{"formula": "wurtzite GaN with 4.17% Zn and 2.08% Nb on the cation sublattice", "case": "stress-free, one quasi-random Ga45Zn2NbN48 cell, uniform polarization reversal through the layered hexagonal structure", "xc": "r²SCAN", "remark": "not checked against measurements", "polarization reversal barrier [meV per formula unit]": 447.6, "relative energy of the reversed state (initial state = 0, dopants not redistributed) [meV per formula unit]": 0.7, "½ΔP on switching, c-axis component [μC/cm2]": 132.4}
{"formula": "zinc-blende InP", "sg": "F-43m", "case": "vacancy of In, net spin 1 μB at charge -2 and 0 μB at charge -3", "xc": "DD-r²SCAN", "remark": "such values missed their lab check", "vertical emission energy for radiative capture of an electron by the defect in charge state -2 [eV]": 0.07, "vertical optical ionization energy, electron to the conduction band, initial charge state -3 [eV]": 0.75, "vertical photoluminescence energy for hole capture at charge -3 [eV]": 0.73, "vertical photoionisation energy for hole release from charge state -2 [eV]": 1.41}
{"formula": "Si(100)-(2×1), with one H on each dimer atom", "case": "etch step (*O)(*Si)(*SiH)SiF + HF(g) + H2O(g) → (*Si)(*SiH)SiF2···*OH + H2O(g) (HF adding across the Si-O back bond, with H2O as the proton's relay; O inserted in one of its back bonds), 1.18 nm² cell", "xc": "HSE06-D3(BJ)//r²SCAN+rVV10", "remark": "not checked against measurements; a better way to the gas may need less", "E_des of the gaseous product [eV]": 0.74}
{"formula": "reaction MoCp(CO)2(NO)* → MoCp(CO)(NO)* + CO* on Mo(110) precovered with 11.4 O per nm²", "case": "1.75 nm² cell", "xc": "harmonic transition-state theory on rev-vdW-DF2", "remark": "this method missed its lab check on clean surfaces' barriers; the layer rearranges into a higher form than its reference, and a lower one may exist; the layer has a lower arrangement that the search missed; the barrier may be too high, as the path starts above the reactants' lowest state", "log10 of the forward rate constant in s⁻¹ at 200 °C": 0.4, "log10 of the forward rate constant in s⁻¹ at 300 °C": 2.4, "log10 of the forward rate constant in s⁻¹ at 400 °C": 3.9, "log10 of the reverse rate coefficient in s⁻¹ per surface site at 300 °C, for unit coverages of the reacting species": -3.8}